Computed values

gaseous PMe2(NEt2), name: (diethylamino)dimethylphosphine
functional: G0W0@ωB97X-D3(BJ)//ωB97X-D3(BJ)
remark: not checked against measurements
ionization energy of occupied level 15, counted from the highest, degenerate levels grouped: 20.8 eV
ionization energy of occupied level 16, counted from the highest, degenerate levels grouped: 22.1 eV
ionization energy of occupied level 17, counted from the highest, degenerate levels grouped: 22.9 eV
ionization energy of occupied level 18, counted from the highest, degenerate levels grouped: 23.7 eV
ionization energy of occupied level 19, counted from the highest, degenerate levels grouped: 24.3 eV
ionization energy of occupied level 20, counted from the highest, degenerate levels grouped: 27.9 eV